crystal & symmetry & system & theory & D(E) averaged from about 0.4 eV below to about 0.4 eV above E$_{F}$ [states/eV per atom] \\
\hline
Pd4Au3Al & I4/mmm & neutral Au vacancy (next to 4 Au and 8 Pd), 32-atom cell & HSE & 0.201 \\